Calculated properties

crystal, system, theory, remark, QCC C_Q for In-115 [MHz], quadrupolar asymmetry
glassy InGaZnO4, "In atom (bonded to 6 O; 3.39 Å from the defect) at interstitial H (charge -1; as H on metal; nearest metals Ga at 1.7 Å, Zn at 1.8 Å, Ga at 2.9 Å, Zn at 2.9 Å and Ga at 3.2 Å)", r²SCAN, "such values missed their lab check, which had only other elements; a learned potential made the glass; usually not the lowest form at this charge", 149, 0.49